DFT results

LDA run on a bilayer of WSSe (S-W-Se from the bottom) on MoSSe (S-Mo-Se from the bottom) in AbA AbA stacking, sites lettered from the bottom, anions in capitals, strained to a common lattice (remark: not checked against measurements) finished: energy difference ΔE with respect to the AbA BcB stacking order = 72.15 meV per unit cell, interlayer spacing d (between the facing atomic planes) = 3.733 Å, electrostatic potential jump from the vacuum below to the vacuum above = 1373.4 mV
r²SCAN run on a-InGaZnO (In:Ga:Zn = 4:2:3), O atom (bonded to 3 In and 1 Zn; 3.16 Å from the defect) at an O vacancy holding one H (charge +1; as H on metal; the missing O was bonded to 3 In; nearest metals In at 2.0 Å, In at 2.2 Å, In at 2.2 Å, Ga at 3.0 Å and Zn at 3.1 Å) (remark: not checked against measurements; a learned potential made the glass; without the cell's charged background, about 0.2 eV higher per unit of positive charge; with the core hole its sign may differ) finished: O 1s binding energy shift in the initial-state approximation, relative to the O mean in the pristine film = -0.01 eV, initial-state oxygen 1s core-electron binding energy minus that of the same atom without the defect = 0.15 eV
r²SCAN+rVV10 run on borophosphosilicate glass with three B and two P to 14 Si (modelled as Si28B6P4O75), reaction P=O + HF → P(F)-OH of one molecule with one P=O bond, at one 1.45 Å bond picked as typical, with the attacked P bonded to O at 1.45, O at 1.57, O at 1.57 and O at 1.58 Å, and the double bond's O to P at 1.45 Å, the 2nd of 2 such (remark: this method missed its lab check on reaction energies; the glass is a bond-switching model) finished: reaction energy ΔE referenced to the isolated molecule and the bare glass, negative if favorable = -0.38 eV
HSE06 run on N on O's site in amorphous InGaZnO4 of low density (5.53 g/cm³), at an O site originally bonded to In at 2.13 Å, In at 2.16 Å, In at 2.22 Å, In at 2.34 Å, Fermi level at the conduction band minimum, against ½N2 and ½O2 (remark: a learned potential made the glass; not checked against measurements, and a related check on crystals missed; a single hole may be bound too weakly; one site in one model) finished: ΔEf (charge 0) = 4.75 eV
r²SCAN+rVV10 run on hydroxylated monoclinic HfO2(-111) (2.3 terminal OH and 2.3 bridging OH per nm²) with adsorbed N2, not dissociated, surface concentration 0.76E14 cm-2 finished: adsorbate net charge from Bader analysis = -0.01 e, ΔE_vac on adsorption = -0.11 eV
HSE06-D3(BJ)//r²SCAN+rVV10 run on amorphous Si3N4, surface groups: 4.3 NH2/nm² + 4.3 NH/nm², reaction [C6H5S]* + HfCl4 → Cl* + [C6H5S]HfCl3 at a full inhibitor layer of benzenethiol (bound by PhSH + NH2* → C6H5S* + NH3; 3.4 per nm²), less one molecule per cell,, in-plane cell area 1.16 nm² (remark: not checked against measurements; its edge-sharing tetrahedra may be unusually reactive; one patch of a glass that a learned potential made; the slab has a lower form) finished: energy of the adsorbed products relative to the separated reactants = -0.97 eV, overall energy change of reaction from isolated reactants to isolated products = 0.76 eV
PBEsol run on polar orthorhombic (Pca21) ZrO2 with Al on 6.25% of the cation sites and compensating vacancies on 1.56% of the O sites, (001) film at -1% biaxial strain, one quasi-random Zr30Al2O63 cell, uniform polarization reversal with oxygen crossing the cation planes, through Pbcm (remark: not checked against measurements) finished: ferroelectric switching energy barrier = 122.2 meV per formula unit, E_reversed − E_initial (dopants fixed in place) = 14.6 meV per formula unit, ½ΔP on switching, c-axis component = 71.0 μC cm⁻²
ωB97X-D3(BJ) run on gaseous PHBr⁻, singlet, anion of: bromohydridophosphorus finished: harmonic vibrational wavenumber (mode 1 of 3, in increasing order) = 340 cm-1, harmonic vibrational wavenumber (mode 2 of 3, in increasing order) = 807 cm-1, harmonic vibrational wavenumber (mode 3 of 3, in increasing order) = 2364 cm-1
ωB97M-V//ωB97X-D3(BJ) run on gas-phase dissociation MgH(NEtMe)⁺ → MgH + NEtMe⁺ (rearranged) (remark: not checked against measurements) finished: dissociation energy at 0 K = 1.04 eV
scalar-relativistic r²SCAN run on Ta + Bi system (two neutral atoms in free space), lowest potential curve found, separated-atom asymptote set to zero (remark: not checked against measurements) finished: interaction energy ΔE_int at 1 Å = 353.0 eV, interaction energy ΔE_int at 1.1 Å = 228.3 eV
rev-vdW-DF2 run on adlayer of CuCp on Al-terminated θ-CuAl2(001), slab cell with a surface area of 1.83 nm² finished: Φ(θ = 3.3 nm⁻²) = 4.13 eV, average net Bader charge on each adsorbate at 3.3 nm^-2 = -1.33 e
transition-state theory on HSE06-D3(BJ)//r²SCAN+rVV10 run on amorphous SiO2 with 4.1 OH per nm², reaction O-[C5H15N2Si]* + MoCl5 → O-MoCl4* + [C5H15N2Si]Cl at a full inhibitor layer of tris(dimethylamino)(methyl)silane (bound by SiMe(NMe2)3 + H* → SiC5H15N2* + C2H7N; 1.4 per nm²), less one molecule per cell,, 1.45 nm² cell, gas at 10 Pa (remark: not checked against measurements; one patch of a glass that a learned potential made; the slab has a lower form; with estimated vibrations) finished: log10 of the first-order rate constant for reaction of the adsorbed species, in s⁻¹, at 400 °C = -11.1